{"formula": "Ti₃AlC", "sg": "#221", "case": "r2SCAN-relaxed structure", "xc": "r2SCAN + Boltzmann transport with a constant mean free path", "remark": "this method missed its lab check; the lattice has imaginary phonons at 295 K in one or more functionals", "ordinary RH (295 K, B → 0) [×10⁻¹⁰ m³/C]": 2.19}
{"formula": "SrAg₅", "sg": "#191", "case": "r2SCAN-relaxed structure", "xc": "LAK + Boltzmann transport with a constant relaxation time", "remark": "the same calculation in r2SCAN missed its lab check on Hall coefficients for a constant mean free path", "normal Hall coefficient at 295 K (low field along a, negative for n-type conduction) [×10⁻¹⁰ m³/C]": -0.479, "ordinary Hall resistivity per unit field ρH/B at 295 K for weak B along c (negative for electron-like conduction) [×10⁻¹⁰ m³/C]": -1.94, "ordinary Hall effect (OHE) coefficient averaged over orientations at 295 K (weak field, negative for electrons) [×10⁻¹⁰ m³/C]": -0.965}